Calculated properties

At the r²SCAN+rVV10 level, intermetallic Ca₂Ni₃Au in R-3m, #166 shows a mean atomic volume of 16.3 A^3/atom.
According to LAK, CsLiCdTe2 in I-4m2 has an electron effective mass of 0.21 m_0.